Calculated properties

triclinic Co₁₃Ir₂ [P-1, no. 2] | r²SCAN | field gradient Vzz (Ir) -2.87 ×10²¹ V/m² | field gradient's asymmetry (Ir) 0.32 | quadrupole coupling size (Ir) 56.7 MHz | highest NQR line (Ir) 28.8 MHz
HgZnS2 [Pmc21] | r²SCAN | field gradient Vzz (Hg) -6.48 ×10²¹ V/m² | field gradient's asymmetry (Hg) 0.37 | quadrupole coupling size (Hg) 60.6 MHz | highest NQR line (Hg) 31.0 MHz
Sc3RhIr2Sn3 [P-62m] | r²SCAN | field gradient Vzz (Ir) 38.8 ×10²¹ V/m² | field gradient's asymmetry (Ir) 0.00 | quadrupole coupling size (Ir) 766 MHz | highest NQR line (Ir) 383 MHz
tetragonal NbPt₄Be₃ [P4/mmm, no. 123] | r²SCAN | field gradient Vzz (Nb) -1.12 ×10²¹ V/m² | quadrupole coupling size (Nb) 8.69 MHz | highest NQR line (Nb) 1.45 MHz
Rb2Hg2PtBr8 [C2/m] | r²SCAN+rVV10 | field gradient Vzz (Hg) -46.9 ×10²¹ V/m² | field gradient's asymmetry (Hg) 0.32
tetragonal Hf₃Au₄Sn₄ [I-42m, no. 121] | r²SCAN | field gradient Vzz (Au) 5.73 ×10²¹ V/m² | field gradient's asymmetry (Au) 0.33 | quadrupole coupling size (Au) 75.8 MHz | highest NQR line (Au) 38.6 MHz
tetragonal Ti₃Ru₂Pt [P4/mmm, no. 123] | r²SCAN | field gradient Vzz (Pt) -7.38 ×10²¹ V/m² | field gradient's asymmetry (Pt) 0.00
monoclinic NiPtAu₂Sn₆ [P2₁/c, no. 14] | r²SCAN | field gradient Vzz (Au) 16.4 ×10²¹ V/m² | field gradient's asymmetry (Au) 0.74 | quadrupole coupling size (Au) 217 MHz | highest NQR line (Au) 118 MHz